GeCSi6 [P-42m] by PET-MAD-S 1.6 (machine-learned potential) → excess enthalpy over a mechanical mixture of P-4m2 GeSi3 and P-4m2 CSi3 56.31 meV/atom